Computed values

When an O atom (bonded to 2 In and 1 Ga; to 3 In and 1 Ga without the defect; 2.95 Å from the defect) at an O vacancy (charge +2; the missing O was bonded to 2 In and 1 Ga; nearest metals In at 2.4 Å, In at 2.5 Å, Ga at 3.0 Å, In at 3.2 Å and Ga at 3.4 Å) in amorphous In-Ga mixed oxide with a molar In-to-Ga ratio of 3:1 is calculated with r²SCAN (remark: such values missed their lab check; a learned potential made the glass), the ¹⁷O C_Q is 4.03 MHz and the electric-field-gradient (EFG) asymmetry η is 0.30.
We ran binary-encounter-Bethe (BEB) theory on Hartree-Fock orbitals with an ωB97M-V threshold on gaseous Sn(nBu)Cl2 (name: butyldichlorotin) (remark: not checked against measurements) and found that its total electron impact ionisation cross-section at 70 eV is 20.3 Å², its total electron impact ionisation cross-section at 100 eV is 19.5 Å², its total electron impact ionisation cross-section at 200 eV is 15.1 Å², its total electron impact ionisation cross-section at 500 eV is 8.66 Å² and its total electron impact ionisation cross-section at 1000 eV is 5.20 Å².
When N on C's site in C (Fd-3m) (charge -1, no free-carrier scattering, 1e20 defects/cm³) is calculated with HSE06 (partly with r2SCAN force constants) + T-matrix and Boltzmann transport (remark: the same calculation in r2SCAN missed its lab check on dopants that give free carriers; from a small supercell, whose images affect the defect strongly), the lattice thermal conductivity (LTC) at T = 200 K is 2070 W m-1 K-1, the lattice thermal conductivity (LTC) at T = 400 K is 778 W m-1 K-1 and the lattice thermal conductivity (LTC) at T = 600 K is 600 W m-1 K-1.
We ran rev-vdW-DF2 on MoO2(NH) adsorbed on Mo/N-terminated β-Mo2N(001) and found that its shortest bond between an Mo atom of the adsorbate and an Mo atom of the surface is 2.66 angstrom, its d_min(N–Mo), adsorbate N to surface Mo is 2.05 angstrom, its d_min(O–Mo), adsorbate O to surface Mo is 2.00 angstrom, its adsorbate Mo–N bond length is 1.93 angstrom, its adsorbate N–H bond length is 1.02 angstrom and its longest Mo-O bond length in the adsorbate is 1.85 angstrom.
We ran PBE0-D3(BJ)//ωB97X-D3(BJ) on the gas-phase dissociative ionization e⁻ + MgCp(NHMe) → Mg(NHMe) + Cp⁺ + 2 e⁻ (remark: not checked against measurements) and found that its 0 K thermochemical threshold energy is 11.68 eV.
When a surface Mo atom (bonded to 10 Mo, and to 2 C of the adsorbate; 0.1 Å above the adsorbate-free surface's top heavy atom) beside intact adsorbed 1,3-dimethylimidazol-2-ylidene on bare Mo(110) slab (surface coverage 0.89 nm⁻²) is calculated with r2SCAN+rVV10, the Mo-Mo bond length (min) is 2.71 angstrom, the largest bonded Mo–Mo distance is 3.20 angstrom and the Mo(surface)-C(adsorbate) bond distance is 2.37 angstrom.
When F–H bond cleavage in adsorbed HF on Ir(111), leaving F* and H* is calculated with RPBE//rev-vdW-DF2 (remark: not checked against measurements), the energy of reaction with all species adsorbed separately is 0.15 eV.
We ran r2SCAN+rVV10 on a surface O atom (bonded to H and Si, and to Hf of the adsorbate; donating an H bond to O; level with the adsorbate-free surface's top heavy atom; one of 2 alike) beside the adsorbed product of the step O-H* + Hf(NMe2)4 → O-Hf(NMe2)3* + HNMe2 on 4H-SiC(0001), with one OH on each top Si atom (coverage 1.02 per nm²) (remark: an idealized termination; the product may have lower forms) and found that its r(O-H) is 0.98 angstrom, its r(O-Si) is 1.69 angstrom, its O(surface)-Hf(adsorbate) bond distance is 2.37 angstrom and its r(H···O) as hydrogen-bond donor is 1.97 angstrom.
We ran HSE on an O vacancy (charge +1; the missing O was bonded to 1 In and 3 Zn; nearest metals Zn at 2.0 Å, Zn at 2.2 Å, In at 2.4 Å, Zn at 2.8 Å and Zn at 3.4 Å) in amorphous In-Zn mixed oxide with a molar In-to-Zn ratio of 1:3 (remark: not checked against measurements; a learned potential made the glass; it may ionize in a larger cell) and found that its relative energy referenced to the average of the two adjacent charge states (if positive, not stable at any Fermi level) is 1.15 eV.
When an O atom (bonded to 1 H at 0.99 Å, 1 Zn at 1.94 Å and 2 In at 2.15 to 2.35 Å; bonded to the added H; 4.8 Å into the amorphous InGaZnO4 from the interface) at Mg on Ga's site with added H (charge 0; 4.3 Å into the amorphous InGaZnO4 from the interface) in a stack of amorphous InGaZnO4 capped with amorphous SiO2 (model no. 2) is calculated with PBEsol ΔSCF on HSE06 geometries (remark: atoms' shifts narrowly missed their lab check; one small model of the interface), the ΔE_B(O 1s) referenced to the average line position inside the a-InGaZnO4 layer without the defect is 1.65 eV, the O 1s initial-state shift with respect to the average binding energy in the interior of the amorphous InGaZnO4 without the defect is 1.17 eV and the O 1s final-state shift, referenced to the mean peak position in the interior of the pristine amorphous InGaZnO4 is 0.48 eV.
We ran scalar-relativistic MP2 on a free pair of neutral carbon and nitrogen atoms (classical trajectories on the repulsive branch of the lowest potential curve found, at the stated c.m. energy) (remark: not checked against measurements) and found that its transport cross section at 100 eV is 1.13 Å², its transport cross section at 300 eV is 0.580 Å², its transport cross section at 1000 eV is 0.204 Å² and its transport cross section at 3000 eV is 0.0664 Å².
We ran ωB97M-V/SMD//B3LYP-D4 with no outer waters on aqueous [VO2Cl2]⁻ (tetrahedral, singlet) and found that its IAO-derived charge on the vanadium atom is 1.22 e, its average intrinsic atomic orbital (IAO) charge per Cl ligand is -0.49 e and its average IAO charge per oxo ligand is -0.62 e.